First-principles data

| Crystal | Case | Functional | Remark | ε(+1/0) − E_VBM(β-Ga2O3) [eV] |
|---|---|---|---|---|
| interstitial hydrogen near the interface of amorphous Al2O3 on (-201) β-Ga2O3 | 0.2 Å into the β-Ga2O3 from interface 1, bonded to 1 O at charge +1, bonded to 3 Al at charge -1 | TASK | one site in one model; one charge is only metastable; the same calculation in HSE06 missed its lab check | 5.31 |